Calculated properties

| Crystal | Space group | Case | Functional | Remark | Result |
|---|---|---|---|---|---|
| InRhO₃ perovskite | - | - | r²SCAN with spin–orbit coupling | The undoped crystal's own electrons and holes change the coefficient by 10 μV/K or more up to 10¹⁹ per cm³ at 900 K, and the second set's often at heavier doping and lower temperature too. Those values, of which some even have their sign reversed, hang on the gap, and on giving electrons and holes the same relaxation time. r2SCAN usually makes a gap too narrow. HSE06 gives these bands a gap of 2.17 eV | intrinsic Seebeck coefficient at 600 K -346 μV K⁻¹; intrinsic Seebeck coefficient at 900 K -246 μV K⁻¹ |
| trigonal Ba₃CaTa₂O₉ | P3̄m1 | electron carriers | HSE06 with spin–orbit coupling | - | maximum power factor per unit relaxation time (PF/τ) for Seebeck magnitudes ≥ 100 μV/K at room temperature 11 ×10¹⁰ W/(m K² s) |
| hexagonal Sc₂Fe₃Si | P6₃/mmc | - | r2SCAN meta-GGA | - | average Sc vibrational frequency ω_av 210 1/cm; average Fe vibrational frequency ω_av 214 1/cm; average Si vibrational frequency ω_av 283 1/cm |
| corundum-type Mg4Ta2O9 | P-3c1 | at 300 K | r2SCAN meta-GGA | - | phononic part of the thermal conductivity 7.9 W m⁻¹ K⁻¹; isotopically pure κ_ph 8.0 W m⁻¹ K⁻¹; lattice thermal conductivity at a crystallite size of 100 nm 4.5 W m⁻¹ K⁻¹; phonon thermal diffusivity 2.8 mm²/s; isochoric volumetric heat capacity 2.84 MJ/(m³ K); heat-capacity-weighted anharmonic linewidth-to-frequency ratio in percent 1.6 |
| CuIn3P2Te2 | P-4m2 | at 600 K | r²SCAN+rVV10 | - | heat-carrier mean free path (median) 49 nm; median velocity of the phonons responsible for heat conduction 2.0 km/s; median lifetime of heat-carrying phonons 25 ps |
| monoclinic KEuPdO₃ | C2/m | - | PBEsol+U | without LO-TO splitting | highest Γ-point phonon frequency 696 1/cm |
| WMoSe2S2 | P-3m1 | - | r²SCAN and r²SCAN+rVV10 | - | static k value 12 |
| orthorhombic Er₃GaS₆ | Cmc2₁ | - | r2SCAN meta-GGA | - | static k value 13 |